DFT results

trigonal HfSnTe4 [P3m1, #156] by rVV10 -> formation enthalpy -0.40 eV/atom
cubic Ca2AlVO6 [Fm-3m, #225] by AM05 -> formation enthalpy -3.01 eV/atom